formula & space group & theory & remark & energy of mixing ΔE_mix (reference states: ScZrRuPt and ScZrRuCu, both in space group F-43m) [meV atom⁻¹] \\
\hline
Sc3Zr3Ru3CuPt2 & Imm2 & rev-vdW-DF2 & doubtful: it includes the strain energy of another functional's geometry & -12.18 \\